[GGA-PBE] Pb3STe2 (space group #164), (10-10) surface, 11.7 Å thick film: surface energy = 0.33 J/m²
[DFT-LDA] CrFeCoZn (space group #216), (110) surface, 6.1 Å thick film (remark: doubtful: it includes the strain energy of another functional's geometry): surface energy = 2.39 J/m²
[MACE-MPA-0 (machine-learned potential)] Pb3SSe2 (space group #164), (11-20) surface, 8.7 Å thick film: surface energy = 0.21 J/m²
[GGA-PBEsol] Li5Al4 (space group #164), (10-10) surface, 3.8 Å thick film: surface energy = 0.86 J/m²
[GGA-PBEsol] InAlCTe (space group #160), (11-20) surface, 3.9 Å thick film: surface energy = 0.64 J/m²
[DFT-LDA] Ni2GaAs (space group #31), (100) surface, 5.2 Å thick film: surface energy = 1.74 J/m²
[MACE-MPA-0 (machine-learned potential)] beta-copper(I) chloride, (10-10) surface, 10.0 Å thick film: surface energy = -0.11 J/m²
[revPBE] RuCuAl4 (space group #166), (11-20) surface, 6.2 Å thick film (remark: doubtful: it includes the strain energy of another functional's geometry): surface energy = 1.35 J/m²
[optB88-vdW] ScInN2 (space group P3m1), (11-20) surface, 7.1 Å film (remark: doubtful: it includes the strain energy of another functional's geometry): surface energy = 1.67 J/m²
[PBE+D3(BJ)] In2CTe (space group R3m), (11-20) surface, 6.0 Å film (remark: doubtful: it includes the strain energy of another functional's geometry): surface energy = 0.74 J/m²
[SevenNet-0 (machine-learned potential)] Co (cobalt) (space group #225), (110) surface, 9.8 Å thick film: surface energy = 2.21 J/m²; vs experiment: Co (Fm-3m): mean surface energy = 2.282 J/m² (high temperature, near melting point)
[MACE-MPA-0 (machine-learned potential)] rutile-type CaBr2 (space group P42/mnm), (001) surface, 8.8 Å film: surface energy = 0.29 J/m²
[GGA-PBEsol] Ni5CuAl6 (space group #65), (010) surface, 12.2 Å thick film: surface energy = 1.79 J/m²
[PET-OMAD-S (machine-learned potential)] InAlPSb (space group #156), (11-20) surface, 8.5 Å thick film: surface energy = 0.36 J/m²
[r²SCAN] ThWB4 (space group #65), (010) surface, 14.4 Å thick film: surface energy = 2.33 J/m²
[TPSS] InGa2Al2As5 (space group #44), (010) surface, 6.1 Å thick film (remark: doubtful: it includes the strain energy of another functional's geometry): surface energy = 0.63 J/m²